First-principles data

## B2 AlRu (Pm-3m), (110) surface, 10.6 Å film
GGA-PBE results
electron work function: 4.7 eV

## rhombohedral ordered Ga0.5Al0.5P0.5Sb0.5(11-20) surface (R3m, rhombohedral), 4.1 Å film
GGA-PBEsol results
IP: 5.4 eV

## rhombohedral Si3C (R-3m, rhombohedral), B on the C site (B_{C}), 1 in 8
r²SCAN results
a: 3.440 angstrom
unit-cell edge length c: 35.05 angstrom
avg. dopant–NN distance (4 neighbors): 2.049 angstrom
relative change in mean atomic volume: 1.028 %

## orthorhombic ScCu(010) surface (Cmcm, orthorhombic), 9.9 Å film
GGA-PBEsol results
average nearest-neighbour interatomic distance: 2.643 angstrom
distance between the top and bottom atomic planes of the slab: 7.584 angstrom
minimum nearest-neighbour distance: 2.619 angstrom

## Heusler Co2FeGe(110) surface (Fm-3m, cubic), 4.1 Å film
GGA-PBE results
magnetization M: 1.3 μB per atom

## hexagonal AlGaSr(11-20) surface (P-6m2, hexagonal), 10.9 Å film
PW91 results
electron work function: 3.7 eV

## rhombohedral Sn3SSe5 (R3, rhombohedral)
PBE+D3(BJ) results
atomic volume: 25 Å³/atom

## Ir2P (Fm-3m), (111) surface, 9.7 Å film
r2SCAN+rVV10 results
electron work function: 5.1 eV

## WMoSe4, Sb substituting for Se (next to 2 Mo and 1 W) in a sheet, 1 in 24
PET-OMat-S (machine-learned potential) results
substitutional energy: 1.4 eV

## orthorhombic Cu2AgPt(110) surface (Pmm2, orthorhombic), 6.6 Å film
r²SCAN results
remark: doubtful
DOS near E_F (about ±0.2 eV): 0.359 states/eV per atom

## perovskite ScYO3
GGA-PBE results
atomic volume: 12 Å³/atom

## rhombohedral Ga4In3P2As5 (R3m, rhombohedral)
PET-OMAD-S (machine-learned potential) results
G_VRH: 30.90 GPa
modulus of elasticity (Hill average): 79.42 GPa
elastic stiffness coefficient c11: 107.9 GPa
elastic stiffness coefficient c12: 39.75 GPa
elastic stiffness coefficient c13: 34.02 GPa
elastic stiffness coefficient c33: 123.4 GPa